First-principles data

## SrYCuS3 (P21/m), neutral S vacancy (next to 2 Sr and 3 Y), 36-atom cell
AM05 results
remark: doubtful
cell spin magnetic moment: 0.332 μB
largest on-site spin moment: 0.073 μB

## B₃LiN₆Sr₄ (Im3̄m), neutral Sr vacancy defect, 28-atom cell
TM results
remark: doubtful: the moment doesn't fit the electron count, so bands are partly filled on this k-mesh
cell spin magnetic moment: 1.778 μB
largest on-site spin moment: 0.124 μB

## Sc4Al3N7 (Cm), neutral Sc vacancy (site 2 of 4), 42-atom cell
r²SCAN+rVV10 results
remark: doubtful: the moment doesn't fit the electron count, so bands are partly filled on this k-mesh
cell spin magnetic moment: 1.317 μB
largest on-site spin moment: 0.427 μB

## FePt₁₄Ta (P4/mmm), neutral Pt vacancy defect (site 3 of 5), 32-atom cell
r²SCAN+rVV10 results
remark: doubtful
cell spin magnetic moment: 11.41 μB

## CaCr₂HfO₆ (R3), Sn on the Cr site (site 1 of 2), 1 in 8
MVS results
cell spin magnetic moment: 4 μB
largest on-site spin moment: 3.084 μB

## BiK₂S₄Y (P2/m), neutral Y self-interstitial, 32-atom cell
DFT-LDA results
remark: doubtful
cell spin magnetic moment: 0.336 μB
largest on-site spin moment: 0.134 μB

## H₅Rb₃Zn (I4/mcm), Sb on the Zn site, 1 in 4
r2SCAN meta-GGA results
cell spin magnetic moment: 1 μB
largest on-site spin moment: 0.236 μB

## Cl₄Cs₂I₂Mo (I4/mmm), neutral Cs vacancy defect, 36-atom cell
r2SCAN meta-GGA results
cell spin magnetic moment: 7 μB
largest on-site spin moment: 1.350 μB

## Cs2CoS2F (P-3m1), Ba substituting for Cs, 1 in 8
r²SCAN+rVV10 results
remark: doubtful: the cell isn't fully relaxed
cell spin magnetic moment: 3 μB
largest on-site spin moment: 2.513 μB

## Hf2TiSiO8 (I-4m2), Bi substituting for Ti, 1 in 4
r²SCAN+D3(BJ)-ATM results
cell spin magnetic moment: 1 μB
largest on-site spin moment: 0.324 μB

## Cl₆SnSrTl₂ (R3), Se on the Cl site (site 2 of 2), 1 in 18
DFT (PBEsol) results
cell spin magnetic moment: 1 μB
largest on-site spin moment: 0.237 μB

## ordered Sc₀.₃₇₅In₀.₃₇₅Ga₀.₂₅N (P2/m), neutral Sc vacancy defect (site 2 of 2), 32-atom cell
r²SCAN+D3(BJ)-ATM results
remark: doubtful: the moment doesn't fit the electron count, so bands are partly filled on this k-mesh
cell spin magnetic moment: 2.821 μB
largest on-site spin moment: 0.252 μB

## Ga₂MnO₈W (Cmmm), neutral H at an interstitial site, 24-atom cell
N12 results
cell spin magnetic moment: 5 μB
largest on-site spin moment: 2.572 μB

## ordered Sc₀.₁₂₅In₀.₁₂₅Al₀.₇₅N (P3m1), neutral Al vacancy defect (site 3 of 6), 48-atom cell
MGGAC results
cell spin magnetic moment: 2.97 μB
largest on-site spin moment: 0.512 μB

## rock-salt ScN (Fm-3m), Ru substituting for Sc, 1 in 16
DFT-LDA results
cell spin magnetic moment: 1 μB
largest on-site spin moment: 0.516 μB

## Sn3GeSi8 (P3m1), neutral Sn vacancy (next to 3 Ge and 1 Sn), 48-atom cell
r2SCAN meta-GGA results
remark: doubtful: the moment doesn't fit the electron count, so bands are partly filled on this k-mesh
cell spin magnetic moment: 1.554 μB
largest on-site spin moment: 0.131 μB